{"formula": "gaseous Ru(acac)", "case": "name: (acetylacetonato)ruthenium", "xc": "ωB97M-V//ωB97X-D3(BJ)", "Ru 5s AO contribution to the excess-electron MO (optimized anion) [%]": 77, "portion of the geometry-optimised anion's extra-electron orbital falling outside the shells occupied in the free atoms [%]": 16, "RMS radius of the excess-electron orbital in the relaxed anion [Å]": 2.4}
{"formula": "single In atom on free-standing ML 1T-HfS2 with a top-bottom S vacancy pair at the shortest possible separation", "case": "at the transition state for passing through", "xc": "r²SCAN+rVV10", "magnitude of z relative to the sheet midplane [Å]": 0.00, "Bader charge on the In atom [e]": -0.32, "nearest-neighbour In–Hf distance [Å]": 2.67, "sheet distortion energy (E_dist) [eV]": 1.77}
{"formula": "zinc-blende carborundum", "case": "Mg_C", "xc": "DD-RSH-CAM", "charge-state transition level (4+/3+) referenced to the VBM [eV]": 0.89, "charge-state transition level (4+/3+) under the CBM [eV]": 1.55, "charge-state transition level (+/0) referenced to the VBM [eV]": 1.98, "charge-state transition level (+/0) under the CBM [eV]": 0.46}
{"formula": "Pt5AgSi", "sg": "P4/mmm", "xc": "r²SCAN with spin–orbit coupling + Boltzmann transport", "remark": "the same calculation in r2SCAN missed its lab check", "ρph along the a axis at 373 K [μΩ-cm]": 19.4, "phonon-limited electrical resistivity along c at 373 K [μΩ-cm]": 32.1, "direction-averaged phonon-limited resistivity at 373 K [μΩ-cm]": 22.4}
{"formula": "V + Ni system (two neutral atoms in free space)", "case": "lowest electronic state found, relative to the separate atoms", "xc": "scalar-relativistic PBE0", "remark": "not checked against measurements", "V(r = 0.5 Å) [eV]": 1098.4, "V(r = 0.6 Å) [eV]": 559.2, "V(r = 0.7 Å) [eV]": 304.5, "V(r = 0.8 Å) [eV]": 175.8, "V(r = 0.9 Å) [eV]": 104.0, "V(r = 1 Å) [eV]": 61.20}
{"formula": "single N atom adsorbed on a suspended 2H-WS2 monolayer", "xc": "r²SCAN+rVV10", "remark": "the same atoms are lower as another defect; not checked against measurements", "formation energy of the neutral defect relative to gas-phase N2 [eV]": 3.87}
{"formula": "Hf0.5Zr0.5O2:Ga,F (antipolar Pbca, Ga = 6.25% of cations, F = 3.12% of anions)", "case": "stress-free, one quasi-random Hf15Zr15Ga2O62F2 cell", "xc": "DFT (LDA)", "remark": "not checked against measurements", "total energy relative to the ferroelectric orthorhombic phase (Pca21) [meV per formula unit]": -3.4}
{"formula": "the gas-phase reaction Si(CH3)3(OC(CF3)(CHC(CF3)(O))) → Si(CH3)2(OC(CF3)(CHC(CF3)(O))) + CH3", "xc": "r²SCAN-D4//PBE0-D3(BJ)", "ΔH_298K of reaction [kJ mol⁻¹]": 120.3}